Formula & Space group & Case & Method & Remark & Result & measured \\
\hline
monoclinic CdSbO$_2$F & P2$_1$/m & (100) biaxial strain, ε = +1% & rVV10 & - & calculated E$_{gap}$ 2.09 eV & - \\
tetragonal Co$_2$NiAl$_3$ & P4/mmm & lattice parameters set to Co$_2$PtAl$_3$ values & DFT-HSE06 & - & calculated E$_{gap}$ 0.00 eV & - \\
trigonal TiV$_2$CN$_2$ & P-3m1 & - & DFT-HSE06 & - & K$_0$ 319 GPa & - \\
NiAs-type NbS & P63/mmc & - & HISS & - & DOS within ~0.2 eV of E$_F$ 0.468 states/eV per atom; mean Fermi velocity ⟨v$_F$⟩ 7.568 10⁵ m/s & - \\
ZrCoZn & Cmcm & -1.6% uniaxial strain along [001] & DFT-HSE06 & - & volume 15.1 A^3/atom & - \\
Ti3Mn & Immm & at 1.5 GPa & DFT-PBEsol & - & lowest optical phonon frequency at Γ (imaginary shown as negative) 96.75 cm-1 & - \\
orthorhombic KIn$_2$ & Imma & - & PET-OMAD-S (machine-learned potential) & - & formation energy per atom -0.17 eV atom⁻¹ & - \\
tetragonal LaPtGe$_2$Al & I4mm & - & SevenNet-l3i5 (machine-learned potential) & without LO-TO splitting & highest Γ-point phonon frequency 340 cm-1 & - \\
monoclinic TaSn$_3$S$_5$Se$_3$ & Pm & - & r2SCAN+rVV10 & - & volume 24.0 A^3/atom & - \\
InGa6P5As2 & R3m & - & GFN1-xTB (tight binding) & - & elastic stiffness constant C$_{44}$ 29.28 GPa; Voigt-Reuss-Hill Poisson ratio ν$_{VRH}$ 0.282; empirical Vickers hardness estimate 5.097 GPa; isotropic aggregate V$_P$ 5.085 km s⁻¹; transverse acoustic velocity v$_T$ in polycrystalline form 2.803 km s⁻¹; θ$_D$^el 326.4 K & - \\
Sr3CaCl4Br4 & Cm & - & DFT-r2SCAN & - & highest Gamma-point phonon wavenumber of the calculated cell 208.7 cm-1; enthalpy of mixing ΔH$_{mix}$ from the P21/m end members SrClBr and CaClBr 3.673 meV atom⁻¹ & - \\
tetragonal CaCo$_2$Si$_2$ & I4/mmm & under biaxial strain of +2.4% in the (001) plane, other dimensions fixed & PET-MAD-S 1.6 (machine-learned potential) & without LO-TO splitting & highest Γ-point phonon frequency 364 cm-1 & - \\
tetragonal Ni$_5$BiTe$_2$ & I4/mmm & - & vdW-DF-cx & doubtful: it includes the strain energy of another functional's geometry & formation energy per atom -0.06 eV atom⁻¹ & - \\
tetragonal ScRuCo$_2$C & P4/mmm & (001) biaxial strain, ε = -1% & PBEsol+DMFT & - & long-time d-shell moment in the paramagnet (maximum over sites) 0.337 μB; maximum equal-time d-shell moment 1.484 μB; quasiparticle mass renormalisation 1.677 & - \\
rhombohedral Zr$_2$In$_2$N & R-3m & - & DFT-r2SCAN & - & 300 K lattice-scattering resistivity in the basal plane 26.89 micro-ohm cm; phonon resistivity ρ$_{ph}$ parallel to c at T = 300 K 55.20 micro-ohm cm; electron-phonon interaction constant lambda 0.485; mean free path of electrons at 300 K 5.746 nm & - \\
cubic Ca$_4$Co & Pm-3m & - & DFT-r2SCAN & without LO-TO splitting & highest Γ-point phonon frequency 200 cm-1 & - \\
monoclinic Ca$_2$La$_4$CoNi$_3$ & Cm & (001) biaxial strain, ε = +2% & DFT-r2SCAN & - & longest Ca bond length in the first coordination shell 3.387 Å; ε$_⊥$ (normal to the (001) plane) -2.347 % & - \\
MgScCu4 & F-43m & - & SevenNet-l3i5 (machine-learned potential) & - & lowest optical phonon frequency at Γ (imaginary shown as negative) 90.85 cm-1 & - \\
tetragonal LiPbTeF & P4/nmm & under 6 GPa & DFT-PBEsol & doubtful & ε(0) 28.6 & - \\
monoclinic CaO$_2$ & C2/c & - & DFT-r2SCAN & - & formation energy per atom -2.16 eV atom⁻¹ & CaO2 (I4/mmm): formation enthalpy = -652.7 kJ/mol (298 K) \\
rhombohedral Al$_5$As$_2$Sb$_3$ & R-3m & - & MVS & - & DOS within ~0.2 eV of E$_F$ 0.320 states/eV per atom & - \\
cubic NbRh & Pm-3m & - & optPBE-vdW & - & formation energy per atom -0.20 eV atom⁻¹ & - \\
rock-salt GaN & - & - & MACE-MPA-0 (machine-learned potential) & - & ΔE relative to the WZ phase 505.7 meV atom⁻¹ & - \\
33R-SiC & - & (0001) biaxial strain, ε = -1.5% & PET-OMat-S (machine-learned potential) & - & ΔE vs. the undeformed cell 8.874 meV atom⁻¹; mean in-plane stress (negative in compression) -9.285 GPa & - \\